We ran HSE06 on monoclinic NiNaO2 [P21/c, no. 14] and found that its net magnetic moment is 0.25 μB/atom. When tetragonal Ni6SbTe2 [I4mm, no. 107] is calculated with PET-OMat-S (machine-learned potential), the volume is 15.4 Å³/atom. When the (110) surface of HfTiMoPd [P4mm] (6.8 Å film) is calculated with PBEsol, the density of states within about 0.2 eV of the Fermi level is 1.124 states/eV per atom. We ran r²SCAN on the (100) surface of LaTiO3 [C2/m] (13.1 Å film) and found that its mean distance to the nearest neighbour is 2.012 Å, its distance between the film's outermost nuclei is 11.19 Å and its shortest distance between two atoms is 1.846 Å. When a neutral vacancy on the iron sublattice (V(Fe)) in trigonal Fe2ScBa3O9 [P-3m1, no. 164] (30-atom simulation cell) is calculated with r²SCAN, the mean outward shift of the defect site's first shell of neighbours is 0.269 Å and the largest shift of a host atom is 0.295 Å. We ran rev-vdW-DF2 on MgYCu2 [Fm-3m] and found that its density of states within about 0.2 eV of the Fermi level is 0.824 states/eV per atom and its mean Fermi velocity is 4.370 10⁵ m/s. When gallium on the aluminum site (Ga(Al)) in monoclinic NbAlO4 (with 25% gallium) is calculated with HISS, the calculated widest gap near the Fermi level is 6.043 eV and the calculated gap between filled and empty levels is 6.043 eV. We ran RS-DDH on a neutral vacancy on the oxygen sublattice (V(O)) (site 1 of 4) in monazite-type CaSO4 (24-atom simulation cell) and found that its calculated widest gap near the Fermi level is 8.516 eV and its calculated gap between filled and empty levels is 8.516 eV. When the (010) surface of TaW2Mo [Imm2] (11.2 Å film) is calculated with optB86b-vdW, the density of states within about 0.2 eV of the Fermi level is 0.658 states/eV per atom. Measurements on Al2SiO5 (P-1) find a band gap of 9.4 eV (kyanite, 300 K, normal-incidence specular reflectance). We ran HSE06 on kyanite (Al2SiO5) and found that its calculated widest gap near the Fermi level is 7.726 eV and its calculated gap between filled and empty levels is 7.726 eV. When rhombohedral InMoF6 [R-3, no. 148] is calculated with r²SCAN, the largest spin moment on one atom is 2.002 μB. We ran r²SCAN on the (001) surface of MgRh4Se8 [F-43m] (15.6 Å film) and found that its calculated band gap is 0.00 eV. When a tetragonal Hf3Si2(100) slab [P4/mbm, no. 127] (17.4 Å thin film) is calculated with SevenNet-0 (machine-learned potential), the surface energy is 2.36 J/m2. We ran PBEsol on a tetragonal NiRuSrSi2(100) slab [I-4m2, no. 119] (8.0 Å thin film) and found that its work function is 3.92 eV. When BaCuBiTe3 [P21/m] is calculated with r²SCAN, the formation energy is -0.81 eV/atom. We ran HSE06 on trigonal PdCo5 [P-3m1, no. 164] (remark: doubtful: the run may have ended in a false, metastable or unconverged electronic or spin state) and found that its net magnetic moment is 1.67 μB/atom. We ran vdW-DF-cx on yttrium on the calcium site (Y(Ca)) in cubic Al4MgCa [F-43m, no. 216] (on 1 of 8 sublattice sites) (remark: doubtful) and found that its density of states within about 0.4 eV of the Fermi level is 0.548 states/eV per atom. When the (110) surface of Zr5RuFe4 [P4/mmm] (4.5 Å film) is calculated with PBEsol, the density of states within about 0.2 eV of the Fermi level is 1.277 states/eV per atom, the spin polarisation near the Fermi level is -42.57 % and the largest spin moment on one atom is 1.549 μB. When a thin film exposing the (101) face of Ga2Co4Mn2C (roughly 8 angstroms thick, using the ordered phase's crystallographic axes) is calculated with PBEsol, the lattice constant a is 5.276 Å, the lattice constant b is 8.710 Å, the mean distance to the nearest neighbour is 2.019 Å and the height between the outermost atoms is 6.780 Å. When P substituting for S in La6SbTe3S2 [C2/m] (1 in 6) is calculated with r²SCAN, the density of states within about 0.4 eV of the Fermi level is 0.510 states/eV per atom. We ran HSE06 on the (110) surface of Mg2PtSn [P4/mmm] (6.6 Å film) (remark: doubtful) and found that its density of states within about 0.2 eV of the Fermi level is 0.230 states/eV per atom. When a monoclinic HfCu2S3(110) slab [C2/m, no. 12] (10.8 Å thin film) is calculated with SOGGA (remark: doubtful: it includes the strain energy of another functional's geometry), the surface energy is 0.67 J/m2. We ran PBEsol+SOC on the (001) surface of Cs2PuO2Cl4 [C2/m] (5.9 Å film) and found that its electron affinity is 5.37 eV. When a neutral vacancy on the yttrium sublattice (V(Y)) (site 2 of 2) in orthorhombic InScY2N4 [Pmm2, no. 25] (32-atom simulation cell) is calculated with r²SCAN (remark: doubtful: the moment doesn't fit the electron count, so bands are partly filled on this k-mesh), the net spin moment of the cell is 2.16 μB and the largest spin moment on one atom is 0.377 μB.